First-principles data

| Formula | System | Method | Remark | Isotropic ¹¹⁵In HFCC [MHz] | Weakest principal hyperfine coupling to the indium-115 nucleus [MHz] | ¹¹⁵In HFCC (intermediate-magnitude principal component) [MHz] | Strongest principal hyperfine coupling to the indium-115 nucleus [MHz] |
|---|---|---|---|---|---|---|---|
| melt-quenched amorphous InGaZnO4 (quench rate 3 K/ps) | In atom (neighbours O at 2.09, 2.20, 2.25, 2.28 and 2.28 Å; nearest metal Ga at 3.07 Å; 2.06 Å from the defect) with the most spin in its sphere at an O vacancy (charge +1; the missing O was bonded to 3 In and 1 Zn; nearest metals In at 2.1 Å, Zn at 2.2 Å, In at 2.6 Å, In at 3.1 Å and In at 3.3 Å) | LAK on r²SCAN geometries | not checked against measurements; a learned potential made the glass; it may ionize in a larger cell; the isotropic part lacks core polarization; this form is never the stable one in HSE06 | 2661 | 2616 | 2618 | 2749 |